1. monoclinic K<sub>3</sub>TmSc<sub>2</sub>S<sub>6</sub> (C2/m): r2SCAN meta-GGA enthalpy of formation -2.08 eV/atom